Simulation summary

compound & case & method & remark & screening function at r = 0.25 Å & screening function at r = 0.3 Å & screening function at r = 0.35 Å & screening function at r = 0.4 Å & screening function at r = 0.45 Å & screening function at r = 0.5 Å \\
\hline
H + C system (two neutral atoms in free space) & lowest electronic state found, the interaction energy over the bare nuclei's repulsion & scalar-relativistic r2SCAN & not checked against measurements & 0.372 & 0.311 & 0.255 & 0.206 & 0.162 & 0.124 \\